DFT results

We ran optB86b-vdW on an R-type WSe2 homobilayer switching from AbA BcB to AbA CaC stacking by interlayer sliding (with +2% biaxial strain applied, stacking notation starts at the bottom, capitals mark anions) (remark: the same calculation in r2SCAN+rVV10 missed its lab check; sensitive to the choice of valence shells) and found that its width of a shear domain wall (Frenkel-Kontorova model) is 3.82 nm.
We ran DFT-LDA on a bilayer of α-In2Se3-type In2S3 (fourfold side up) on α-In2Se3-type In2S3 (fourfold side down) sliding from AbBcA BaCcB to AbBcA CbAaC stacking (sites lettered from the bottom, anions in capitals) (remark: the same calculation in r2SCAN+rVV10 missed its lab check; a layer's own planes slip at some shifts, so it may keep its form only by symmetry) and found that its width of a shear domain wall (Frenkel-Kontorova model) is 3.24 nm.
When an antiparallel bilayer of PtS2 sliding from AbC AcB to AbC BaC stacking (under a vertical pressure of 8 GPa, sites lettered from the bottom, anions in capitals) is calculated with r2SCAN+rVV10 (remark: this method missed its lab check), the width of a shear domain wall (Frenkel-Kontorova model) is 1.76 nm.
We ran optB86b-vdW on R-type (parallel) bilayer InSe sliding from the AbbA BccB state to the AbbA CaaC state (compressed along the stacking direction at 2 GPa, stacking written bottom first, anions in caps) (remark: the same calculation in r2SCAN+rVV10 missed its lab check; sensitive to the choice of valence shells) and found that its width of a shear domain wall (Frenkel-Kontorova model) is 2.27 nm.
We ran DFT-LDA on a 2 QL α-In2Se3 film (octahedral sides out, tetrahedral sides in) sheared from AcBbA BcCaB to AcBbA CaAbC stacking order (with -4% biaxial strain applied, stacking notation starts at the bottom, capitals mark anions) (remark: the same calculation in r2SCAN+rVV10 missed its lab check; a layer's own planes slip at some shifts, so it may keep its form only by symmetry) and found that its width of a shear domain wall (Frenkel-Kontorova model) is 3.78 nm.
When a parallel bilayer of BN sliding from Ab Bc to Ab Ca stacking (under a vertical pressure of 4 GPa, sites lettered from the bottom, anions in capitals) is calculated with optB86b-vdW (remark: the same calculation in r2SCAN+rVV10 missed its lab check; sensitive to the choice of valence shells), the width of a shear domain wall (Frenkel-Kontorova model) is 4.67 nm.
When an antiparallel bilayer of SnSe2 sliding from AbC AcB to AbC BaC stacking (at -4% biaxial strain, sites lettered from the bottom, anions in capitals) is calculated with optB86b-vdW (remark: the same calculation in r2SCAN+rVV10 missed its lab check; sensitive to the choice of valence shells), the width of a shear domain wall (Frenkel-Kontorova model) is 3.68 nm.